Computed values

reaction MoO* → Mo* + O* on Mo(110) precovered with 10.7 O per nm², surface cell area 1.12 nm² by rev-vdW-DF2 (remark: this method missed its lab check on clean surfaces' barriers; the layer rearranges into a higher form than its reference, and a lower one may exist; an adsorbed state may be short-lived; the layer has a lower arrangement that the search missed; the saddle has no imaginary mode on a rigid slab) => transition-state energy relative to the adsorbed reactant 0.90 eV
polar orthorhombic (Pca21) HfO2 with Sn on 6.25% of the cation sites, (001) film, biaxial strain ε = -2%, one quasi-random cation arrangement in a Hf30Sn2O64 cell by r2SCAN+rVV10 => density 10.655 g/cm³, effective polar phonon wavenumber 331 cm-1
bare α-MoO3(010), recoil ejection of O from the surface, primary knock-on atom O in the topmost position, 1 O–Mo bond to the slab, directed along the normal toward vacuum, 1.29 nm² cell, 0 K by r2SCAN+rVV10 on r2SCAN geometries (remark: not checked against measurements; may be a few % off, from the pseudopotentials) => unrelaxed binding energy of O (cost of removal as a neutral atom, all atoms fixed) 6.88 eV
surface reaction Rh(CH3CH(CH2)CH3)Cl2(ads) → RhCl2(ads) + CH3CH(CH2)CH3(ads) on RhAl(110) with mixed Al/Rh termination by rev-vdW-DF2 (remark: this method missed its lab check) => transition-state energy relative to the adsorbed reactant 0.80 eV
beta-Si3N4 (space group P63/m), Sb on N's site, on the N site with 3 Si neighbours at a mean 1.74 Å, net spin 0 μB at charge +4 and 1 μB at charge +3 by HISS (remark: it has rearranged away from the named sites; an unsure charge correction; such values missed their lab check) => spectral width of the emission at T = 0 K (e⁻ capture, initial q = +4) 0.53 eV
amorphous InGaZnO4 generated with a cooling rate of 3 K/ps, O atom (bonded to 1 In, 1 Ga and 1 Zn; to 1 In, 2 Ga and 1 Zn without the defect; 3.69 Å from the defect) at interstitial H (charge -1; as H on metal; nearest metals Zn at 1.6 Å, In at 1.8 Å, In at 3.4 Å, In at 3.4 Å and Zn at 3.4 Å) by DFT (r2SCAN) (remark: such values missed their lab check; a learned potential made the glass; usually not the lowest form at this charge; includes a lasting rearrangement of the glass) => ¹⁷O NMR quadrupolar coupling parameter C_Q -2.97 MHz, quadrupolar asymmetry 0.89
the gas-phase dissociation AlMe2(Me-amd)⁻ → AlMe(Me-amd)⁻ + CH3, Me-amd: N,N'-dimethylacetamidinato by ωB97M-V//ωB97X-D3(BJ) (remark: not checked against measurements; the ion is at best metastable; a dipole-bound anion wouldn't show in this basis) => ΔE of dissociation at 0 K 2.63 eV
polar orthorhombic HfO2 (space group Pca2_1), interstitial Mg by hybrid DFT (HSE06) (remark: the carriers may be the host's own; a lower state may be missing; a further charge may be stable; this method missed its lab check) => highest thermodynamically stable charge state 2 e, minimum stable charge state 0.00 e
wurtzite AlN (space group P63mc), O on N's site next to a vacancy of Al, charge +1, spin 3/2, about Cs symmetry, nucleus: Al with 4 N at 1.87 to 1.89 Å, 1.89 Å from the atom with the most spin, mean of 2 alike by r2SCAN on HSE06 geometries (remark: a state with opposed spins is lower; the ground state is unsure; the isotropic part lacks core polarization) => a_iso(²⁷Al) -9.92 MHz, axial hyperfine coupling constant b of ²⁷Al with A∥ = a + 2b 0.22 MHz
gaseous HfCp2F2, name: bis(cyclopentadienyl)difluorohafnium by ωB97M-V//ωB97X-D3(BJ) => C 2p contribution to the orbital from which the electron is removed in vertical ionisation 85 %, Hf 5d contribution to the orbital from which the electron is removed in vertical ionisation 7 %, F 2p contribution to the orbital from which the electron is removed in vertical ionisation 6 %, r.m.s. radius of the orbital that loses an electron on vertical ionisation 2.5 angstrom
InP (space group F-43m), coherent twin boundary on (111), rotation twin, 3% tensile strain normal to the plane, including the work done against that constant stress by DFT (r2SCAN) => normal displacement across the fault (positive for expansion) 0.004 angstrom, −eΔφ across the fault, going toward the cation face (φ = electrostatic potential) 0.011 eV
aqueous cleavage of the Si-O bond of Si(OH)3-OB(OH)3⁻ (a cluster model of borosilicate glass) by acid hydrolysis with H3O⁺, explicit solvation by 3 further H2O, 1 mol dm⁻³ etchant, by an associative mechanism by ωB97M-V/SMD//B3LYP-D4 (remark: this method missed its lab check) => G_rel of the reactant complex (RC) at 25 °C, with the infinitely separated reactants set to zero -19.3 kJ mol⁻¹, G(TS1) − G(separated reactants) for Si–O formation at 25 °C 37.5 kJ mol⁻¹, ΔG of the adduct intermediate with respect to the separate reactants at 25 °C 33.2 kJ mol⁻¹, free energy of the second transition state (Si–O bond breaking and 2 hydrogen transfers) with respect to the isolated reactants at 25 °C 45.3 kJ mol⁻¹, free energy of the product complex with respect to the isolated reactants at 25 °C -6.5 kJ mol⁻¹
the gas-phase dissociative electron attachment e⁻ + InMe2(NiPr2) → InMe2⁻ + NiPr2 by PBE0-D3(BJ)//ωB97X-D3(BJ) (remark: not checked against measurements) => thermodynamic threshold (T = 0 K) 1.35 eV
(benzene)(1,3-cyclohexadiene)ruthenium adsorbed on α-cristobalite SiO2(101) with 4.9 single silanols per nm², molecular adsorption, coverage 0.61 nm⁻² by r2SCAN+rVV10 => smallest interatomic distance between non-bonded adsorbate Ru and surface H atoms 2.59 angstrom, largest change in Ru-C bond length on adsorption 0.054 angstrom
O vacancy with Mg in place of Hf beside it near the interface of amorphous HfO2 on amorphous InGaZnO4, in the amorphous HfO2, 0.0 Å away from interface 1 by hybrid DFT (HSE06) (remark: one site in one model) => net spin polarization N↑ − N↓ in charge state -1 1 μ_B, maximum Hirshfeld spin moment on a single atom (In), charge state -1 0.41 μ_B
gas-phase dissociation AlH2(OiPr) → AlH(OiPr) + H by ωB97M-V//ωB97X-D3(BJ) (remark: not checked against measurements) => 0 K bond dissociation energy 3.65 eV
Si(100)-(2×1) slab fully H-capped at the dimers, one H per dimer atom, etch step (*Si)2(*SiH)SiF + HF(g) → (*Si)2SiF2 + *SiH2 (HF breaking the Si-Si dimer bond; biaxially strained by -2%), 1.14 nm² surface cell by HSE06-D3(BJ)//r2SCAN+rVV10 (remark: r2SCAN+rVV10 missed its lab check on barriers) => energy barrier from the adsorbed state 1.57 eV, TS energy relative to separated reactants 1.25 eV, E_a,rev 2.56 eV
the reaction NiI2* → NiI* + I* on Si-terminated NiSi2(111) by harmonic transition-state theory on RPBE//rev-vdW-DF2 => log10 of the forward rate constant in s⁻¹ at 200 °C 10.5, log10 of the forward rate constant in s⁻¹ at 300 °C 10.8, log10 of the forward rate constant in s⁻¹ at 400 °C 11.1, log10 of the reverse rate constant in s⁻¹ at 300 °C, per site at unit coverages 6.6
reaction AlH(hfac)* → Al(hfac)* + H* on Ru(0001), hfac: hexafluoroacetylacetonate by harmonic transition-state theory on r2SCAN+rVV10//rev-vdW-DF2 (remark: the same calculation in rev-vdW-DF2 missed its lab check on barriers) => log10 of the forward rate constant in s⁻¹ at 200 °C 12.5, log10 of the forward rate constant in s⁻¹ at 300 °C 12.6, log10 of the forward rate constant in s⁻¹ at 400 °C 12.7, log10 of the reverse rate constant in s⁻¹ at 300 °C, per site at unit coverages 10.9
amorphous 4:1:1 indium-gallium-zinc oxide, In atom (bonded to 6 O; 3.72 Å from the defect) at an O vacancy (charge +2; the missing O was bonded to 3 In and 1 Zn; nearest metals Zn at 2.1 Å, In at 2.4 Å, In at 2.7 Å, In at 2.8 Å and Ga at 3.2 Å) by HSE06 on r2SCAN geometries (remark: such values missed their lab check, which had only other elements; a learned potential made the glass; includes a lasting rearrangement of the glass) => ¹¹⁵In NQCC (C_Q) 202 MHz
SiC (space group P63mc), slip by 1/3[-1100] on (0001), 4H polytype, in the glide set, under 2% compressive biaxial strain in the plane by LDA on r2SCAN geometries (remark: not checked against measurements) => unstable stacking energy, atoms relaxed only perpendicular to the fault plane 3409 mJ/m², GSFE at full slip (normal relaxation only) 21.1 mJ/m²
an adlayer of atomic Cl on W(110), 1.14 nm² cell by RPBE//rev-vdW-DF2 (remark: at best metastable in rev-vdW-DF2; lies above a mixture of thinner and denser layers in rev-vdW-DF2) => mean energy of formation per adsorbate from Cl2(g) at 13.2 per nm² -1.22 eV
Br-atom loss on electron ionization of gaseous CrO2Br (products: CrO2⁺ + Br + 2 e⁻) by B2GP-PLYP-D3(BJ)//ωB97X-D3(BJ) (remark: not checked against measurements; spin-contaminated) => thermodynamic threshold (T = 0 K) 12.19 eV
shorted metal-ferroelectric-metal structure of Pca2_1 Hf0.5Zr0.5O2(111) with Ru(0001) as top and bottom electrodes, 6 cation planes thick, ordered alloy, hcp Ru strained to fit the film, abrupt single-domain model, polarization counted from cubic fluorite, with La in place of all the outermost cations and 1/2 O removed for each outermost cation at its top interface, polarized toward the top interface, at the interface that the polarization points toward by r2SCAN+rVV10 (remark: not checked against measurements; the film reconstructed here) => interfacial separation (outermost film cations to first electrode plane) 3.01 angstrom, corrugation of the electrode plane nearest the film 0.08 angstrom, net Bader charge on the half of the electrode adjacent to the interface -1.14 e/nm², avg. Bader charge, outermost film O -1.24 e, maximum height of the film's O atoms above its outermost cation plane 1.22 angstrom
monoclinic O2Zr, substitutional Al on the Zr site, net spin moment: 2 μB for charge +1, 1 μB for charge 0 by HISS (remark: the same atoms are lower as another defect; such values missed their lab check) => E_rel (q = +1, from the q = 0 geometry) 1.29 eV, HR factor, q = +1, starting at the q = 0 geometry 31, effective phonon energy ħΩ in charge state +1, along the +1/0 configuration coordinate 37 meV, E_rel (q = 0, from the q = +1 geometry) 1.39 eV, HR factor, q = 0, starting at the q = +1 geometry 31, effective phonon energy ħΩ in charge state 0, along the +1/0 configuration coordinate 40 meV
the gas-phase dissociation BCl(NH3) → BCl + NH3 by r2SCAN-D4//ωB97X-D3(BJ) (remark: not checked against measurements) => 0 K bond dissociation energy 0.35 eV
diffusion of subsurface C toward the Rh(110) surface, 1.6 C atoms/nm², from the lowest-energy site at a depth of 2.15–4.3 Å to the lowest-energy site within 2.15 Å below the surface by BEEF-vdW + harmonic transition-state theory on rescaled rev-vdW-DF2 geometries and vibrations => log₁₀(k/s⁻¹) at 200 °C -2.9, log₁₀(k/s⁻¹) at 300 °C -0.1, log₁₀(k/s⁻¹) at 400 °C 1.9
t-phase Hf0.5Zr0.5O2 (P42/nmc) doped with 3.12% Al (cation-site basis) and 1.56% F (anion-site basis), unstressed, disorder represented by a single Zr16Hf15AlO63F quasirandom cell by r2SCAN+rVV10 => ECN of Al 4.6, mean bond length of aluminum atoms 1.845 angstrom, ECN of Hf 6.5, mean bond length of hafnium atoms 2.131 angstrom, ECN of Zr 6.6, mean bond length of zirconium atoms 2.151 angstrom
MoSi2, step along [3-31] on the (110) surface, C11b structure, unreconstructed, one layer high, from the vicinal (4 3 -3) surface with terraces 7.9 Å wide, mean over the Si atoms with 9 neighbours within 3.13 Å by DFT-PBEsol => outward relaxation perpendicular to the vicinal surface relative to the bulk-terminated position 0.15 angstrom, mean bond-length relaxation (d − d_bulk)/d_bulk 0.9 %
SiH3Cl on the Ni/Si-terminated NiSi(111) surface at an initial Si adatom coverage of 2.6 nm⁻², surface cell area 1.16 nm² by rev-vdW-DF2 (remark: this method missed its lab check on clean surfaces) => adsorption energy, with more negative values meaning stronger binding -0.33 eV, change in adsorption energy relative to the clean surface (positive = weaker binding) 0.02 eV
aqueous conversion of [Sn(C3H4N2)(H2O)3]²⁺ (distorted seesaw, singlet, ligand bound by 1 ring N, protonated at ring N) to [Sn(C3H4N2)(H2O)2]²⁺ (trigonal pyramidal, singlet, ligand bound by 1 ring N, protonated at ring N), balanced by liquid water; ligand, in any protonation state: pyrazole by LC-ωPBE-D3(BJ)/SMD//B3LYP-D4 with no outer waters (remark: not checked against measurements) => Gibbs energy change under standard-state conditions at 25 °C 10.3 kJ mol⁻¹
TaI5(ads) on Al3Ta(110) with Al termination by detailed balance with unit sticking on r2SCAN+rVV10//rev-vdW-DF2 (remark: the same calculation in rev-vdW-DF2 missed its lab check on binding energies; some starts fell apart, so it may be short-lived) => log10 of the desorption rate constant in s⁻¹ at 200 °C -12.2, log10 of the desorption rate constant in s⁻¹ at 300 °C -7.0, log10 of the desorption rate constant in s⁻¹ at 400 °C -3.4